Simulation summary

According to RPBE//r²SCAN+rVV10, the etch step *Ga + *NH2 + HF(g) + HF(g) → *Ga-F + HF(g) + NH3(g) (HF turning NH2 into NH3, with a second HF as the proton's relay) on GaN(0001) with a mixed termination of 75% Ga–NH<sub>2</sub> and 25% Ga–NH<sub>3</sub> (simulation cell with a 1.05 nm² cross-section parallel to the surface) (remark: not checked against measurements; includes a rearrangement after desorption; the polar slab has an unscreened field) has a co-desorption energy of the two gaseous products of -2.20 eV. According to RPBE on r²SCAN geometries, a primary Al recoil in hexagonal aluminum nitride in #186 (wurtzite phase, recoil atom with 4 N bonds, 192-atom simulation cell, 0 K, recoil direction [-0.52 1 -0.48 0.13] at 41° to a bonded neighbour, trajectory missing the Al atom 3.1 Å ahead by 0.4 Å, one trajectory, 61.6 eV recoil) (remark: not checked against measurements) has an excess energy of the relaxed damaged cell over the undamaged cell of 11.39 eV.